When Ba2Ga3Pd4Zn (P-4m2) is calculated with r2SCAN meta-GGA, the volume-normalised absorption cross-section of a small spherical particle in water over 400–700 nm is 30 μm²/μm³ and the volume-normalised absorption cross-section of a small spherical particle in water over 700–1350 nm is 5.1 μm²/μm³. We ran r²SCAN+rVV10 on GeTe3Y4 (I4/mmm) and found that its volume-normalised absorption cross-section of a small spherical particle in water over 400–700 nm is 16 μm²/μm³ and its volume-normalised absorption cross-section of a small spherical particle in water over 700–1350 nm is 15 μm²/μm³.